Calculated properties

1. bare m-HfO2(-111) surface, ordered monolayer of the phosphonic acid C11H26NO3P (R-PO(OH)2 → RPO3H* + H*, R = 11-aminoundecyl, H* on a surface anion), 4.58 molecules per nm², 2 per cell: rev-vdW-DF2 (remark: this kind of calculation missed its lab check; such changes were mostly too negative; a proton has passed between the heads, so the equation gives their average form) Φ_coated − Φ_uncoated (step in E_vac at zero band bending) -1.85 eV
2. bare (10-10) surface of AlN, ordered monolayer of the thiol C18H38S (R-SH → RS* + H*, R = octadecyl, H* on a surface anion), 3.24 molecules per nm², 1 per cell: optB88-vdW on rev-vdW-DF2 geometries (remark: this kind of calculation missed its lab check; such changes were mostly too negative) Φ_coated − Φ_uncoated (step in E_vac at zero band bending) -0.91 eV
3. alpha-phase Al2O3 with a clean exposed (0001) plane, ordered monolayer of the amine C4H11N (R-NH2 → RNH2*, R = butyl), 3.41 molecules per nm², 2 per cell: r2SCAN+rVV10 on rev-vdW-DF2 geometries (remark: this kind of calculation missed its lab check; such changes were mostly too negative) Φ_coated − Φ_uncoated (step in E_vac at zero band bending) -2.25 eV
4. (0001) face of bare cobalt, ordered monolayer of the carboxylic acid C9H18O2 (R-COOH → RCOO* + ½ H2, R = octyl), 5.44 molecules per nm², 2 per cell: optB88-vdW on rev-vdW-DF2 geometries (remark: this kind of calculation missed its lab check; such changes were mostly too negative; noisy by about 0.05 eV) Φ_coated − Φ_uncoated -1.54 eV
5. β-phase Si3N4(0001) (areal densities: OH 6.0 nm⁻², NH 6.0 nm⁻²), ordered monolayer of the aminosilane C8H21NSi (O-H* + R-SiMe2(NMe2) → O-SiMe2R* + HNMe2, R = butyl), 2 molecules per nm², 1 per cell: BEEF-vdW on rev-vdW-DF2 geometries (remark: this kind of calculation missed its lab check; such changes were mostly too negative) Φ_coated − Φ_uncoated (step in E_vac at zero band bending) -1.09 eV
6. (110) face of bare molybdenum, ordered monolayer of the alkyne C14H26 (R-C≡CH → RCC* + ½ H2, R = dodecyl), 3.58 molecules per nm², 1 per cell: BEEF-vdW on rev-vdW-DF2 geometries (remark: this kind of calculation missed its lab check; such changes were mostly too negative) Φ_coated − Φ_uncoated -0.72 eV
7. anatase-type TiO2 with a clean exposed (101) plane, ordered monolayer of the alcohol C12H26O (R-OH → RO* + H*, R = dodecyl, H* on a surface anion), 3.45 molecules per nm², 2 per cell: BEEF-vdW on rev-vdW-DF2 geometries (remark: this kind of calculation missed its lab check; such changes were mostly too negative; protons moved, so the layer isn't quite the equation's product) Φ_coated − Φ_uncoated (step in E_vac at zero band bending) -1.77 eV
8. SiO2(0001) (α-quartz, 9.7 geminal SiOH/nm²), ordered monolayer of the silanetriol C12H28O3Si (O-H* + R-Si(OH)3 → O-Si(OH)2R* + H2O, R = dodecyl), 4.87 molecules per nm², 1 per cell: BEEF-vdW on rev-vdW-DF2 geometries (remark: this kind of calculation missed its lab check; such changes were mostly too negative; the silanes aren't cross-linked; includes a rearrangement of the surface) Φ_coated − Φ_uncoated (step in E_vac at zero band bending) -1.53 eV